{"compound": "Sr₂FeH₆", "space_group": "Fm-3m", "method": "r²SCAN", "modulus of rigidity (G) [GPa]": 37.4, "Young's modulus [GPa]": 91}
{"compound": "MgCuAl", "space_group": "Cmcm", "method": "r²SCAN", "modulus of rigidity (G) [GPa]": 57.5, "Young's modulus [GPa]": 143}